DFT results

formula & space group & system & theory & remark & result \\
\hline
Ti4C2AsSe & P-6m2 & neutral Ti vacancy (site 2 of 2), 32-atom cell, from the pure elements & LAK & doubtful: it includes the strain energy of another functional's geometry & defect formation energy 4.69 eV \\
Co4Ni5Pt & Amm2 & - & DFT (PBEsol) & doubtful: it relaxed to a cell whose proportions differ from the given one's by over 8% & net moment 1.03 μB/atom \\
CdHgZnSe3 & Cm & (010) surface, 4.2 Å film & DFT-LDA & doubtful: it includes the strain energy of another functional's geometry & surface energy 0.43 J/m2 \\
Co2GeNi2Si3(1 1 0) & Fmm2 & slab thickness = 11.0 Å & HSE06 hybrid DFT & doubtful & work function 4.65 eV \\